When an O atom (bonded to 1 In and 2 Ga; 2.96 Å from the defect) at interstitial H (charge -1; as a hydroxyl; nearest metals Zn at 2.4 Å, Zn at 2.5 Å, Zn at 2.6 Å, In at 2.8 Å and Zn at 3.1 Å) in amorphous 1:1:2 indium-gallium-zinc oxide is calculated with r²SCAN (remark: such values missed their lab check; a learned potential made the glass; it may ionize in a larger cell; metals trap two of the electrons, and in HSE06 such forms are almost never as stable as charge +1), the ¹⁷O quadrupolar coupling constant C_Q is 5.37 MHz and the η (EFG) is 0.28. We ran r²SCAN with semicore states on an O atom (bonded to 2 In and 2 Zn at 2.01 to 2.57 Å) in reduced-density amorphous InGaZnO₄ (ρ = 4.75 g cm⁻³) (pristine, quenched model 7) (remark: such values missed their lab check; a learned potential made the glass) and found that its ¹⁷O quadrupolar coupling constant C_Q is -3.07 MHz. When an O atom (bonded to 1 In and 2 Ga; 2.55 Å from the defect) at interstitial H (charge -1; as a hydroxyl; nearest metals Ga at 2.4 Å, In at 2.6 Å, Ga at 2.6 Å, In at 3.0 Å and Zn at 3.1 Å) in amorphous In-Ga-Zn oxide (In:Ga:Zn = 2:3:1) is calculated with LAK on r²SCAN geometries (remark: such values missed their lab check; a learned potential made the glass; metals trap two of the electrons, and in HSE06 such forms are almost never as stable as charge +1), the ¹⁷O quadrupolar coupling constant C_Q is 5.00 MHz. We ran LAK on r²SCAN geometries on an O atom (bonded to 4 In; 3.23 Å from the defect) at an O vacancy (charge +2; the missing O was bonded to 3 In; nearest metals In at 2.5 Å, In at 2.9 Å, In at 3.2 Å, In at 3.6 Å and In at 3.8 Å) in am-In₂O₃ (remark: such values missed their lab check; a learned potential made the glass; includes a lasting rearrangement of the glass) and found that its ¹⁷O quadrupolar coupling constant C_Q is -2.93 MHz. When an O atom (bonded to 2 In and 1 Ga at 1.85 to 2.17 Å) in amorphous 2:2:1 indium-gallium-zinc oxide (pristine, quenched model 7) is calculated with r²SCAN (remark: such values missed their lab check; a learned potential made the glass), the ¹⁷O quadrupolar coupling constant C_Q is 4.32 MHz and the η (EFG) is 0.66. We ran HSE06 on r²SCAN geometries on an O atom (bonded to 1 In and 3 Zn; 3.23 Å from the defect) at an O vacancy holding one H (charge -1; as H on metal; the missing O was bonded to 2 In and 2 Zn; nearest metals In at 1.3 Å, In at 1.7 Å, In at 2.8 Å, Zn at 3.8 Å and Ga at 3.8 Å) in amorphous 3:1:2 indium-gallium-zinc oxide (remark: such values missed their lab check; a learned potential made the glass; metals trap two of the electrons, and in HSE06 such forms are almost never as stable as charge +1) and found that its ¹⁷O quadrupolar coupling constant C_Q is -2.70 MHz. When an O atom (bonded to 3 In; to 4 In without the defect; 3.50 Å from the defect) at an O vacancy (charge +2; the missing O was bonded to 2 In and 1 Ga; nearest metals In at 2.4 Å, In at 2.5 Å, Ga at 3.0 Å, In at 3.2 Å and Ga at 3.4 Å) in In-Ga-O in the amorphous phase (In:Ga at. ratio 3:1) is calculated with LAK on r²SCAN geometries (remark: such values missed their lab check; a learned potential made the glass), the ¹⁷O quadrupolar coupling constant C_Q is 2.54 MHz. When an O atom (bonded to 2 In and 1 Zn; 2.92 Å from the defect) at interstitial H (charge -1; as H on metal; nearest metals In at 1.9 Å, In at 2.0 Å, Zn at 3.1 Å, Zn at 3.3 Å and Zn at 3.5 Å) in amorphous 2:1:2 indium-gallium-zinc oxide is calculated with LAK on r²SCAN geometries (remark: such values missed their lab check; a learned potential made the glass; usually not the lowest form at this charge; includes a lasting rearrangement of the glass), the ¹⁷O quadrupolar coupling constant C_Q is 3.50 MHz. We ran r²SCAN on an O atom (bonded to 3 In at 2.09 to 2.17 Å) in amorphous 3:1:1 indium-gallium-zinc oxide (pristine, quenched model 1) (remark: such values missed their lab check; a learned potential made the glass) and found that its ¹⁷O quadrupolar coupling constant C_Q is 4.26 MHz and its η (EFG) is 0.45. When an O atom (bonded to 1 In and 2 Ga; 3.30 Å from the defect) at an O vacancy holding one H (charge +1; as H on metal; the missing O was bonded to 2 Ga and 1 Zn; nearest metals Ga at 1.7 Å, Zn at 1.9 Å, Ga at 2.1 Å, Ga at 2.9 Å and In at 3.5 Å) in amorphous 1:3:2 indium-gallium-zinc oxide is calculated with HSE06 on r²SCAN geometries (remark: such values missed their lab check; a learned potential made the glass), the ¹⁷O quadrupolar coupling constant C_Q is 4.73 MHz. When an O atom (bonded to 2 In and 2 Zn; 2.75 Å from the defect) at interstitial H (charge -1; as H on metal; nearest metals In at 1.9 Å, In at 1.9 Å, In at 2.8 Å, Zn at 3.0 Å and Zn at 3.2 Å) in amorphous In-Ga-Zn oxide (In:Ga:Zn = 5:1:6) is calculated with HSE06 on r²SCAN geometries (remark: such values missed their lab check; a learned potential made the glass; usually not the lowest form at this charge; the sign means little, as η is near 1), the ¹⁷O quadrupolar coupling constant C_Q is 0.83 MHz. We ran r²SCAN on an O atom (bonded to 1 In, 1 Ga and 1 Zn; 2.92 Å from the defect) at an O vacancy holding one H (charge +1; as H on metal; the missing O was bonded to 4 In; nearest metals In at 2.0 Å, In at 2.3 Å, In at 2.5 Å, In at 2.7 Å and In at 3.6 Å) in amorphous 2:1:1 indium-gallium-zinc oxide (remark: such values missed their lab check; a learned potential made the glass) and found that its ¹⁷O quadrupolar coupling constant C_Q is 2.35 MHz and its η (EFG) is 0.65. When an O atom (bonded to 3 Ga at 1.91 Å) in amorphous 1:3:6 indium-gallium-zinc oxide (pristine, quenched model 3) is calculated with LAK on r²SCAN geometries (remark: such values missed their lab check; a learned potential made the glass), the ¹⁷O quadrupolar coupling constant C_Q is 5.12 MHz. When an O atom (bonded to 1 In and 3 Zn at 1.99 to 2.22 Å) in In-Zn-O in the amorphous phase (In:Zn at. ratio 1:3) (pristine, quenched model 3) is calculated with r²SCAN with semicore states (remark: such values missed their lab check; a learned potential made the glass), the ¹⁷O quadrupolar coupling constant C_Q is -1.66 MHz. When an O atom (bonded to 4 Zn; 3.17 Å from the defect) at an O vacancy holding two H (charge +2; as one H on metal and a hydroxyl; the missing O was bonded to 1 Ga and 2 Zn; nearest metals Ga at 1.8 Å, Zn at 1.9 Å, Zn at 2.9 Å, Ga at 3.3 Å and Zn at 3.4 Å) in amorphous 1:1:4 indium-gallium-zinc oxide is calculated with r²SCAN (remark: such values missed their lab check; a learned potential made the glass), the ¹⁷O quadrupolar coupling constant C_Q is -2.07 MHz and the η (EFG) is 0.83. We ran LAK on r²SCAN geometries on an O atom (bonded to 3 Ga; 3.24 Å from the defect) at interstitial H (charge +1; as a hydroxyl; nearest metals Ga at 2.4 Å, Ga at 2.6 Å, In at 2.7 Å, Ga at 2.9 Å and Ga at 3.6 Å) in amorphous In-Ga oxide (In:Ga = 1:5) (remark: such values missed their lab check; a learned potential made the glass) and found that its ¹⁷O quadrupolar coupling constant C_Q is 4.01 MHz.